{"compound": "InF3(01-12)", "system": "ligand transfer F* + AlCl(CH3)2 → Cl* + AlF(CH3)2, which hands Cl to a top In atom (originally bonded to 6 F; already with 1 Cl in place of as many F), 1.17 nm² cell", "method": "ωB97M-V//r2SCAN+rVV10", "remark": "not checked against measurements", "energy of the most strongly bound state found (relative to the separated reactants) [eV]": -2.60}
{"compound": "amorphous-state HfOF2", "system": "ligand transfer F* + Al(CH3)3 → CH3* + AlF(CH3)2, which hands CH3 to a top Hf atom (originally bonded to 6 F), 1.39 nm² cell", "method": "RPBE//r2SCAN+rVV10", "remark": "not checked against measurements; one site of one small amorphous model", "energy of the most strongly bound state found (relative to the separated reactants) [eV]": -0.70, "reaction energy (from the most strongly bound state found to the separated products) [eV]": 1.03}
{"compound": "five-coordinate site of α-AlF3(01-12)", "system": "ligand transfer F* + SiCl3(CH3) → Cl* + SiFCl2(CH3), which hands Cl to a top Al atom (originally bonded to 5 F), 1.92 nm² cell", "method": "rev-vdW-DF2//r2SCAN+rVV10", "remark": "not checked against measurements", "energy of the most strongly bound state found (relative to the separated reactants) [eV]": -1.28}
{"compound": "β-ZrF4(100) surface", "system": "ligand transfer F* + TiBr4 → Br* + TiFBr3, which hands Br to a top Zr atom (originally bonded to 6 F), 1.54 nm² cell", "method": "RPBE//r2SCAN+rVV10", "remark": "not checked against measurements", "energy of the most strongly bound state found (relative to the separated reactants) [eV]": 0.88, "reaction energy (from the most strongly bound state found to the separated products) [eV]": -0.67}
{"compound": "fivefold-coordinated site on ScF3(100)", "system": "ligand transfer F* + SiCl4 → Cl* + SiFCl3, which hands Cl to a top Sc atom (originally bonded to 5 F), 1.62 nm² cell", "method": "ωB97M-V//r2SCAN+rVV10", "remark": "not checked against measurements", "energy of the most strongly bound state found (relative to the separated reactants) [eV]": -1.39, "reaction energy (from the most strongly bound state found to the separated products) [eV]": 0.85}